Relaxed structures from a DFT study of Nb on Si's site at the 90° Shockley partial in Si (Fd-3m)

They can include metastable forms and reference structures, such as a clean host or a free molecule. Learned potentials proposed many of the starting structures, and made any amorphous part.

The defect in the dipole's cell (NbSi575, net moment 1 μB), relaxed in r2SCAN:
576
Lattice="18.8602 -18.9094 0.0129 21.0645 18.9094 -0.0214 0 0 15.3992" pbc="T T T"
Si 19.629 -16.149 0.012
Si 21.818 -15.347 0.016
Si 15.051 -13.014 0.008
Si 21.733 -12.99 0.012
Si 17.276 -12.212 0.013
Si 23.919 -12.161 0.012
Si 10.545 -9.865 0.016
Si 17.257 -9.844 0.012
Si 23.9 -9.818 0.01
Si 19.486 -9.056 0.012
Si 19.525 -6.694 0.013
Si 26.137 -6.696 0.005
Si 8.26 -5.879 0.009
Si 15.074 -5.898 0.006
Si 21.755 -5.902 0.011
Si 28.35 -5.936 0.027
Si 28.406 -3.593 0.049
Si 15.176 -3.532 0.007
Si 21.87 -3.544 0.013
Si 3.675 -2.753 0.015
Si 17.453 -2.759 0.009
Si 24.106 -2.748 0.007
Si 17.752 -0.411 0.017
Si 1.07 0.397 0.018
Si 19.993 0.395 0.004
Si 20.263 2.745 0.012
Si 26.986 2.716 0.003
Si 33.965 2.672 -0.004
Si 7.335 2.791 0.001
Si 13.744 2.89 0.018
Si 22.51 3.545 0.015
Si 29.287 3.46 0.048
Si 36.184 3.526 -0.008
Si 15.955 3.597 0.01
Si 16.017 5.931 0.009
Si 22.617 5.904 0.009
Si 29.34 5.853 0.037
Si 31.596 6.641 0.002
Si 18.227 6.704 0.005
Si 24.859 6.686 0.014
Si 18.25 9.049 0.002
Si 11.643 9.058 -0.011
Si 24.891 9.052 0.005
Si 13.851 9.81 0.022
Si 20.456 9.848 -0.003
Si 27.125 9.838 0.014
Si 13.831 12.141 0.049
Si 20.421 12.203 -0.009
Si 27.102 12.212 -0.001
Si 22.629 12.997 -0.009
Si 22.532 15.356 -0.015
Si 30.593 -2.794 0.065
Si 3.338 -0.396 0.076
Si 7.626 0.428 0.071
Si 13.353 0.608 0.266
Si 31.27 -0.621 0.851
Si 11.137 0.614 1.257
Si 33.445 -0.634 1.749
Si 11.724 -3.423 1.807
Si 10.576 2.864 1.761
Si 16.302 -16.152 1.926
Si 18.506 -15.35 1.936
Si 18.413 -12.992 1.934
Si 25.021 -12.958 1.923
Si 13.889 -12.259 1.935
Si 20.622 -12.2 1.935
Si 13.891 -9.865 1.928
Si 20.596 -9.844 1.934
Si 27.188 -9.819 1.907
Si 16.132 -9.065 1.939
Si 29.408 -9.099 1.926
Si 9.429 -9.036 1.943
Si 22.805 -9.043 1.936
Si 29.408 -6.779 1.934
Si 16.171 -6.688 1.942
Si 22.839 -6.692 1.936
Si 9.436 -6.632 1.93
Si 18.42 -5.909 1.94
Si 25.055 -5.909 1.93
Si 11.69 -5.822 1.869
Si 25.149 -3.557 1.936
Si 4.832 -3.529 1.944
Si 18.53 -3.546 1.944
Si 33.78 -2.934 1.929
Si 20.783 -2.753 1.937
Si 14.064 -2.703 1.911
Si 21.04 -0.4 1.937
Si 27.607 -0.424 1.93
Si 23.3 0.399 1.909
Si 37.66 0.394 1.867
Si 16.971 2.747 1.938
Si 23.609 2.748 1.939
Si 4.067 2.763 1.93
Si 32.716 3.375 1.923
Si 19.196 3.541 1.939
Si 25.895 3.511 1.945
Si 6.22 3.609 1.904
Si 12.711 3.725 1.923
Si 32.713 5.794 1.92
Si 19.299 5.895 1.931
Si 25.977 5.884 1.937
Si 12.734 6.031 1.93
Si 14.951 6.727 1.934
Si 21.521 6.697 1.932
Si 8.339 6.767 1.862
Si 28.261 9.047 1.942
Si 14.957 9.053 1.939
Si 21.556 9.057 1.925
Si 17.155 9.839 1.924
Si 23.779 9.851 1.927
Si 17.12 12.181 1.916
Si 23.754 12.216 1.92
Si 19.308 12.989 1.914
Si 25.977 13.015 1.923
Si 19.207 15.341 1.899
Si 21.39 16.147 1.905
Si 21.047 18.502 1.899
Si 31.591 -5.986 1.99
Si 31.576 -3.644 2.029
Si 27.364 -2.782 1.966
Si 7.056 -2.703 1.954
Si 14.536 -0.375 2.013
Si 4.47 0.417 1.995
Si 16.757 0.394 1.966
Si 30.366 2.643 2.019
Si 28.236 6.653 1.97
Si 6.784 -0.337 2.105
Si 29.806 0.329 2.371
Si 11.237 -0.342 3.466
Si 34.328 0.352 3.712
Si 9.463 3.681 3.695
Si 26.089 -9.071 3.84
Si 12.777 -9.031 3.846
Si 12.796 -6.63 3.825
Si 10.662 -2.648 3.755
Si 36.607 -0.416 3.79
Si 1.076 0.404 3.827
Si 26.525 0.37 3.828
Si 33.986 2.71 3.822
Si 13.685 2.778 3.829
Si 36.207 3.535 3.829
Si 9.447 6.006 3.764
Si 18.241 9.03 3.845
Si 20.446 9.837 3.848
Si 20.415 12.194 3.839
Si 27.143 12.265 3.846
Si 22.619 12.99 3.841
Si 22.517 15.347 3.831
Si 18.118 16.141 3.831
Si 19.633 -16.146 3.861
Si 21.821 -15.343 3.866
Si 15.062 -13.008 3.855
Si 21.727 -12.993 3.861
Si 17.286 -12.212 3.859
Si 23.921 -12.196 3.857
Si 10.547 -9.868 3.861
Si 23.889 -9.852 3.857
Si 17.263 -9.848 3.859
Si 19.489 -9.06 3.859
Si 19.527 -6.701 3.86
Si 26.097 -6.743 3.853
Si 28.311 -6.041 3.854
Si 15.06 -5.871 3.865
Si 21.752 -5.905 3.86
Si 8.322 -5.797 3.863
Si 28.337 -3.733 3.867
Si 34.837 -3.64 3.878
Si 15.136 -3.494 3.873
Si 21.859 -3.55 3.86
Si 8.31 -3.383 3.853
Si 3.651 -2.759 3.856
Si 24.085 -2.758 3.858
Si 17.432 -2.746 3.873
Si 3.315 -0.401 3.859
Si 17.728 -0.397 3.934
Si 24.305 -0.403 3.853
Si 13.437 0.421 3.906
Si 19.996 0.395 3.895
Si 20.27 2.747 3.866
Si 26.982 2.703 3.892
Si 7.288 2.893 3.856
Si 15.905 3.54 3.858
Si 22.516 3.545 3.862
Si 29.351 5.83 3.912
Si 15.997 5.89 3.854
Si 22.624 5.909 3.856
Si 31.605 6.637 3.852
Si 18.21 6.68 3.853
Si 24.868 6.696 3.856
Si 11.641 6.767 3.851
Si 11.64 9.086 3.856
Si 24.906 9.071 3.85
Si 13.856 9.815 3.861
Si 27.145 9.875 3.857
Si 13.842 12.142 3.878
Si 16.03 12.934 3.858
Si 30.47 -2.864 3.988
Si 29.317 3.43 3.971
Si 7.695 0.603 4.122
Si 29.89 -0.629 4.558
Si 9.901 0.605 5.123
Si 27.699 -0.613 5.582
Si 10.44 2.849 5.628
Si 11.715 -3.433 5.74
Si 33.448 -0.438 5.702
Si 37.716 0.401 5.71
Si 8.352 6.744 5.714
Si 21.11 18.512 5.745
Si 16.295 -16.152 5.782
Si 18.502 -15.355 5.789
Si 18.409 -12.996 5.788
Si 25.017 -12.946 5.796
Si 13.94 -12.204 5.781
Si 20.618 -12.207 5.788
Si 20.588 -9.852 5.788
Si 13.917 -9.828 5.77
Si 27.193 -9.832 5.76
Si 22.796 -9.061 5.782
Si 29.4 -9.072 5.791
Si 9.429 -9.042 5.787
Si 16.153 -9.047 5.782
Si 16.187 -6.68 5.781
Si 22.821 -6.715 5.787
Si 29.402 -6.75 5.797
Si 9.435 -6.641 5.784
Si 31.61 -6.018 5.817
Si 18.433 -5.905 5.785
Si 25.032 -5.945 5.78
Si 11.685 -5.83 5.764
Si 31.592 -3.696 5.844
Si 25.096 -3.61 5.787
Si 4.812 -3.54 5.776
Si 18.544 -3.547 5.787
Si 27.305 -2.9 5.776
Si 20.796 -2.751 5.79
Si 33.716 -2.806 5.765
Si 7.024 -2.703 5.769
Si 14.026 -2.697 5.822
Si 21.079 -0.402 5.809
Si 4.297 0.408 5.818
Si 23.319 0.404 5.802
Si 16.956 2.743 5.79
Si 4.067 2.773 5.781
Si 23.601 2.755 5.793
Si 19.189 3.534 5.786
Si 25.873 3.532 5.794
Si 32.86 3.513 5.781
Si 6.226 3.628 5.8
Si 12.655 3.578 5.756
Si 12.701 5.923 5.762
Si 19.295 5.893 5.78
Si 25.97 5.9 5.787
Si 32.783 5.886 5.772
Si 14.917 6.678 5.773
Si 21.519 6.691 5.78
Si 28.224 6.676 5.804
Si 14.944 9.014 5.774
Si 21.553 9.051 5.774
Si 28.255 9.061 5.784
Si 17.15 9.799 5.772
Si 23.776 9.843 5.774
Si 17.134 12.138 5.765
Si 23.747 12.208 5.766
Si 19.312 12.982 5.764
Si 25.966 13.008 5.766
Si 19.228 15.34 5.754
Si 21.41 16.148 5.76
Si 6.513 -0.371 5.881
Si 16.601 0.401 5.86
Si 30.637 2.687 5.873
Si 14.275 -0.337 5.954
Si 31.271 0.381 6.11
Si 9.808 -0.373 7.309
Si 10.41 -2.679 7.596
Si 26.794 0.338 7.601
Si 34.521 0.366 7.605
Si 9.459 3.672 7.588
Si 9.437 5.995 7.642
Si 19.628 -16.149 7.719
Si 21.818 -15.348 7.72
Si 15.068 -12.996 7.713
Si 21.732 -12.991 7.715
Si 17.289 -12.202 7.716
Si 23.918 -12.163 7.714
Si 10.55 -9.858 7.714
Si 17.264 -9.836 7.714
Si 23.898 -9.821 7.71
Si 19.49 -9.051 7.714
Si 12.787 -9.049 7.697
Si 26.107 -9.041 7.687
Si 12.819 -6.663 7.676
Si 19.528 -6.691 7.716
Si 26.133 -6.702 7.703
Si 8.259 -5.877 7.707
Si 15.078 -5.895 7.708
Si 21.757 -5.9 7.715
Si 28.347 -5.942 7.721
Si 28.397 -3.598 7.726
Si 34.833 -3.648 7.656
Si 8.184 -3.504 7.696
Si 15.179 -3.529 7.709
Si 21.869 -3.54 7.72
Si 3.676 -2.751 7.719
Si 17.457 -2.757 7.714
Si 24.106 -2.75 7.714
Si 17.762 -0.409 7.729
Si 24.473 -0.407 7.674
Si 36.727 -0.414 7.656
Si 1.067 0.398 7.741
Si 20.009 0.394 7.723
Si 20.264 2.745 7.714
Si 27.026 2.703 7.681
Si 34.012 2.704 7.709
Si 7.332 2.791 7.701
Si 13.742 2.89 7.718
Si 29.332 3.447 7.73
Si 22.51 3.544 7.716
Si 36.22 3.547 7.702
Si 15.952 3.599 7.709
Si 29.359 5.846 7.712
Si 16.015 5.933 7.705
Si 22.615 5.903 7.709
Si 11.642 6.735 7.683
Si 18.226 6.702 7.705
Si 24.857 6.686 7.71
Si 31.609 6.65 7.696
Si 18.25 9.046 7.703
Si 11.643 9.058 7.689
Si 24.889 9.053 7.703
Si 13.861 9.784 7.699
Si 20.455 9.849 7.698
Si 27.12 9.85 7.703
Si 13.853 12.105 7.706
Si 20.422 12.204 7.693
Si 27.098 12.221 7.694
Si 16.033 12.925 7.674
Si 22.629 13 7.694
Si 22.534 15.358 7.691
Si 18.119 16.131 7.672
Si 30.614 -2.883 7.8
Si 3.336 -0.394 7.786
Si 7.62 0.428 7.769
Si 13.35 0.608 7.966
Si 31.189 -0.638 8.239
Si 11.133 0.613 8.955
Si 33.339 -0.628 9.353
Si 11.724 -3.421 9.506
Si 10.575 2.864 9.46
Si 16.303 -16.154 9.646
Si 18.507 -15.349 9.646
Si 18.413 -12.992 9.64
Si 25.019 -12.96 9.624
Si 13.894 -12.252 9.636
Si 20.623 -12.199 9.638
Si 13.894 -9.86 9.63
Si 20.599 -9.842 9.636
Si 27.186 -9.823 9.608
Si 16.135 -9.061 9.64
Si 29.401 -9.1 9.628
Si 9.431 -9.032 9.639
Si 22.809 -9.04 9.637
Si 29.404 -6.779 9.634
Si 16.175 -6.684 9.644
Si 22.846 -6.689 9.638
Si 9.437 -6.629 9.628
Si 18.425 -5.906 9.643
Si 25.064 -5.904 9.631
Si 11.69 -5.82 9.569
Si 25.165 -3.551 9.639
Si 4.831 -3.529 9.647
Si 18.537 -3.542 9.65
Si 33.779 -2.918 9.595
Si 14.064 -2.701 9.611
Si 20.794 -2.749 9.646
Si 21.094 -0.399 9.646
Si 27.666 -0.431 9.646
Si 23.385 0.39 9.621
Si 37.661 0.391 9.634
Si 23.625 2.745 9.629
Si 4.068 2.762 9.634
Si 16.968 2.752 9.639
Si 32.734 3.391 9.626
Si 19.195 3.542 9.64
Si 25.908 3.5 9.623
Si 6.22 3.607 9.606
Si 12.709 3.725 9.622
Si 32.719 5.807 9.618
Si 19.298 5.896 9.632
Si 25.983 5.88 9.624
Si 12.733 6.032 9.63
Si 14.95 6.726 9.632
Si 21.52 6.698 9.632
Si 28.233 6.673 9.631
Si 8.338 6.764 9.563
Si 14.958 9.051 9.636
Si 21.555 9.058 9.626
Si 28.258 9.061 9.622
Si 17.155 9.837 9.624
Si 23.778 9.851 9.626
Si 17.12 12.179 9.619
Si 23.754 12.215 9.621
Si 19.308 12.987 9.617
Si 25.977 13.015 9.624
Si 19.208 15.338 9.608
Si 21.391 16.145 9.614
Si 21.049 18.501 9.635
Si 31.625 -6.104 9.663
Si 31.647 -3.806 9.657
Si 27.387 -2.782 9.657
Si 7.056 -2.703 9.655
Si 14.535 -0.374 9.713
Si 4.472 0.416 9.702
Si 16.755 0.398 9.668
Si 30.391 2.674 9.71
Si 6.786 -0.337 9.807
Si 29.893 0.348 9.855
Si 11.235 -0.342 11.165
Si 9.464 3.68 11.395
Si 26.1 -9.056 11.541
Si 12.777 -9.027 11.545
Si 12.796 -6.628 11.525
Si 10.662 -2.648 11.455
Si 36.489 -0.432 11.504
Si 34.123 0.273 11.457
Si 1.087 0.404 11.546
Si 33.94 2.661 11.537
Si 13.685 2.779 11.529
Si 36.171 3.509 11.537
Si 9.447 6.004 11.464
Si 31.602 6.645 11.548
Si 24.872 6.692 11.548
Si 18.238 9.031 11.547
Si 24.908 9.067 11.546
Si 20.444 9.837 11.55
Si 20.412 12.193 11.543
Si 27.145 12.26 11.545
Si 22.618 12.987 11.543
Si 22.515 15.343 11.537
Si 18.099 16.141 11.531
Si 19.637 -16.145 11.568
Si 21.824 -15.34 11.57
Si 15.045 -13.027 11.559
Si 21.731 -12.988 11.563
Si 17.273 -12.223 11.562
Si 23.925 -12.188 11.559
Si 10.548 -9.862 11.56
Si 17.26 -9.854 11.56
Si 23.899 -9.841 11.558
Si 19.488 -9.061 11.561
Si 19.533 -6.699 11.562
Si 26.119 -6.721 11.555
Si 28.334 -5.998 11.56
Si 15.06 -5.869 11.566
Si 21.762 -5.898 11.563
Si 8.323 -5.799 11.563
Si 28.381 -3.671 11.572
Si 34.815 -3.628 11.566
Si 15.136 -3.493 11.572
Si 21.881 -3.541 11.565
Si 8.311 -3.385 11.553
Si 30.609 -3.019 11.584
Si 3.65 -2.763 11.561
Si 17.432 -2.744 11.572
Si 24.116 -2.744 11.566
Si 3.322 -0.404 11.569
Si 17.734 -0.395 11.628
Si 24.417 -0.396 11.582
Si 13.434 0.423 11.604
Si 20.007 0.395 11.584
Si 26.687 0.368 11.608
Si 20.276 2.746 11.561
Si 26.985 2.725 11.583
Si 7.29 2.892 11.556
Si 15.903 3.547 11.56
Si 22.524 3.543 11.554
Si 29.27 3.519 11.606
Si 15.994 5.898 11.558
Si 22.628 5.907 11.551
Si 29.334 5.889 11.575
Si 18.208 6.682 11.554
Si 11.64 6.766 11.551
Si 11.638 9.085 11.557
Si 13.86 9.796 11.569
Si 27.147 9.87 11.552
Si 13.848 12.114 11.592
Si 16.021 12.941 11.552
Si 7.7 0.603 11.823
Si 30.529 -0.725 11.854
Si 9.905 0.606 12.824
Si 10.442 2.849 13.328
Si 11.714 -3.433 13.44
Si 33.014 -0.513 13.42
Si 37.665 0.386 13.393
Si 8.352 6.743 13.414
Si 21.079 18.507 13.438
Si 16.28 -16.164 13.48
Si 18.49 -15.359 13.488
Si 18.405 -12.999 13.488
Si 25.018 -12.946 13.496
Si 13.914 -12.223 13.48
Si 20.617 -12.204 13.488
Si 13.905 -9.841 13.469
Si 20.594 -9.846 13.487
Si 27.192 -9.834 13.461
Si 16.144 -9.056 13.481
Si 29.396 -9.074 13.491
Si 9.428 -9.043 13.488
Si 22.805 -9.046 13.482
Si 29.396 -6.753 13.502
Si 16.183 -6.686 13.479
Si 22.844 -6.695 13.486
Si 9.435 -6.642 13.485
Si 31.604 -6.043 13.532
Si 18.43 -5.909 13.483
Si 25.061 -5.91 13.481
Si 11.684 -5.83 13.463
Si 25.164 -3.564 13.486
Si 4.816 -3.546 13.477
Si 18.544 -3.55 13.483
Si 20.797 -2.751 13.486
Si 27.388 -2.81 13.5
Si 33.702 -2.801 13.465
Si 7.026 -2.706 13.469
Si 14.024 -2.697 13.52
Si 27.905 -0.514 13.453
Si 21.084 -0.402 13.496
Si 4.311 0.409 13.518
Si 23.327 0.405 13.487
Si 16.957 2.744 13.487
Si 4.072 2.773 13.481
Si 23.601 2.757 13.489
Si 30.49 2.769 13.497
Si 19.191 3.535 13.482
Si 25.869 3.539 13.492
Si 32.79 3.47 13.479
Si 6.229 3.629 13.5
Si 12.657 3.579 13.456
Si 12.702 5.923 13.462
Si 19.296 5.894 13.478
Si 25.967 5.904 13.485
Si 32.751 5.857 13.474
Si 14.916 6.685 13.484
Si 21.523 6.689 13.477
Si 28.222 6.676 13.506
Si 14.939 9.023 13.494
Si 21.555 9.049 13.472
Si 28.255 9.06 13.486
Si 17.146 9.806 13.472
Si 23.779 9.838 13.472
Si 17.122 12.147 13.464
Si 23.749 12.203 13.465
Si 19.304 12.984 13.465
Si 25.969 13 13.467
Si 19.209 15.341 13.456
Si 21.396 16.146 13.46
Si 31.606 -3.73 13.561
Si 6.521 -0.373 13.582
Si 14.272 -0.336 13.649
Si 16.597 0.403 13.551
Nb 30.429 0.282 14.044
Si 9.812 -0.373 15.011
Si 34.362 0.318 15.223
Si 10.411 -2.68 15.297
Si 36.626 -0.416 15.312
Si 26.706 0.358 15.331
Si 9.461 3.673 15.288
Si 9.439 5.996 15.341
Si 12.782 -9.054 15.396
Si 26.108 -9.037 15.386
Si 12.816 -6.668 15.374
Si 34.809 -3.646 15.363
Si 8.186 -3.506 15.396
Si 24.414 -0.401 15.391
Si 11.644 6.735 15.382
Si 16.021 12.93 15.377
Si 18.095 16.137 15.372
